According to DFT (r2SCAN), vacancy-mediated migration of palladium in ScAl (No. 221) (on Al's site, paired with a vacancy of Al) has a palladium Bader net charge in the minimum-energy state of -2.08 e, a magnetic moment of Pd in the lowest-energy state of 0 μ_B, a relaxation volume Ω<sub>rel</sub> of the lowest-energy state of -5.4 Å^3, a minimum Pd-Sc distance in the ground state of 2.80 angstrom and a minimum Pd-Al distance in the ground state of 3.14 angstrom.
According to r²SCAN on r²SCAN+rVV10 geometries, a Cl atom (bonded to Si, and to Hf of the surface) of intact adsorbed SiMe3Cl on clean m-HfO<sub>2</sub>(001) (coverage 0.95 per nm²) (remark: the surface is metastable, as it has a lower form; at best metastable, as a reacted form is lower; a bond of the surface opens) has a Bader effective charge of chlorine in the ground state of -0.75 e, a Bader charge on core-ionised Cl, counting the hole's positive charge of -0.03 e and a number of electrons gained by the adsorbate on core-hole formation from Bader analysis, which overestimates the charge transfer of 0.14.
At the LAK on r²SCAN geometries level, an In atom (with a share of the trapped electrons; neighbours O at 2.14, 2.24, 2.24, 2.32 and 2.35 Å; nearest metal In at 2.93 Å; 2.67 Å from the defect) at interstitial H (charge -1; as a hydroxyl; nearest metals In at 2.5 Å, In at 2.7 Å, In at 2.8 Å, Ga at 2.8 Å and Ga at 2.9 Å) in amorphous 10:1:1 indium-gallium-zinc oxide (remark: such values missed their lab check, which had only other elements; a learned potential made the glass; it may ionize in a larger cell; metals trap two of the electrons, and in HSE06 such forms are almost never as stable as charge +1) shows a C_Q(¹¹⁵In) of -198 MHz and a quadrupole asymmetry parameter η of 0.52.
According to r²SCAN+rVV10, the reaction W(CO)5* → W(CO)4* + CO* (further dissociation; following W(CO)6 → W(CO)5* + CO*; the grafted W is bonded to four Cu of the surface) on bare Cu(111) (0.88 nm² cell) (remark: not checked against measurements) has a barrier height of 0.70 eV and a reverse activation energy of 0.21 eV.
At the r²SCAN on HSE06 geometries level, technetium on the silicon site (TcSi) in β-silicon nitride (charge -2, spin 1/2, about C1 symmetry, nucleus: Si with 4 N at 1.65 to 1.77 Å, 3.06 Å from the atom with the most spin) (remark: the isotropic part lacks core polarization) shows a ²⁹Si Fermi contact term of -44.7 MHz and an axial spin-dipolar term b of the ²⁹Si A-tensor (A∥ = a<sub>iso</sub> + 2b) of -1.78 MHz.
At the PBEsol on HSE06 geometries level, germanium on the gallium site complexed with zinc on the gallium site (GeGa–ZnGa) in monoclinic gallium(III) oxide (charge +1, spin 1/2, on the Ga site with 4 O at a mean 1.84 Å and the Ga site with 4 O at a mean 1.84 Å, about C1 symmetry, nucleus: Ga with 4 O at 1.83 to 1.87 Å, 3.27 Å from the atom with the most spin) shows a ⁶⁹Ga quadrupolar coupling constant C<sub>Q</sub> of 18.9 MHz and a spin-up minus spin-down electron count in the atom's Voronoi cell of -0.001 electrons.
At the optB88-vdW//rev-vdW-DF2 level, the CF<sub>2</sub>C(OH)CHC(CF<sub>3</sub>)OH* → CF<sub>3</sub>C(O)CHC(CF<sub>2</sub>)OH* + H* step on the (001) face of Al/Cu-terminated η2-CuAl, indexed with b < c < a (remark: not checked against measurements) shows a reaction energy with each species adsorbed separately of -0.78 eV.
At the r²SCAN+rVV10//rev-vdW-DF2 level, the surface reaction MoCl<sub>5</sub>* + SiI<sub>3</sub>* → MoCl<sub>4</sub>* + SiClI<sub>3</sub>* on the Si-terminated (10-11) surface of hexagonal MoSi<sub>2</sub> (remark: this method puts whole depositions too far uphill; the surface itself rearranges; an adsorbate has partly split) shows a reaction energy with each species adsorbed separately of 1.07 eV.
At the DFT (r2SCAN) level, an O atom (bonded to 1 Ga and 3 Zn; 3.25 Å from the defect) at an O vacancy holding one H (charge +1; as H on metal; the missing O was bonded to 4 Zn; nearest metals Zn at 1.8 Å, Zn at 2.1 Å, Zn at 2.7 Å, Zn at 2.8 Å and Ga at 3.5 Å) in amorphous 1:3:6 indium-gallium-zinc oxide (remark: not checked against measurements; a learned potential made the glass; without the cell's charged background, about 0.2 eV higher per unit of positive charge; with the core hole its sign may differ) shows an initial-state chemical shift of the O 1s binding energy from its mean in the defect-free film of -0.23 eV and an O 1s binding energy shift in the initial-state approximation, relative to the same atom without the defect of 0.27 eV.
According to LAK on r²SCAN geometries, a Ga atom (neighbours O at 1.86, 1.89 and 1.95 Å; nearest metal Ga at 3.07 Å; 1.87 Å from the defect) with the most spin in its sphere at an O vacancy (charge +1; the missing O was bonded to 3 Ga; nearest metals Ga at 1.9 Å, Ga at 2.1 Å, Ga at 2.9 Å, Ga at 3.0 Å and Zn at 3.5 Å) in amorphous Ga-Zn oxide (Ga:Zn = 5:1) (remark: a learned potential made the glass; this form is never the stable one in HSE06) has a N<sub>s</sub>↑ − N<sub>s</sub>↓ in the atom's PAW sphere of 0.136 electrons, a p-orbital spin population in the atom's PAW sphere of 0.107 electrons and a d-projected spin population within the atomic PAW sphere of 0.003 electrons.
At the DFT (PBEsol) level, O grain boundary diffusion along the Σ9 (114)[1-10] symmetric tilt boundary in fcc Au (remark: the same calculation in r2SCAN missed its lab check) shows a segregation energy, E<sub>seg</sub>, with respect to the most stable bulk site in Au (negative for attraction) of -0.54 eV.
According to optB88-vdW//rev-vdW-DF2, the reaction Al(CH3CH(CH2)CH3)(Cp)* → Al(Cp)* + CH3CH(CH2)CH3* on Al-terminated Ni2Al3(10-11) (remark: this method puts whole depositions too far uphill) has a reaction energy with each species adsorbed separately of -0.37 eV.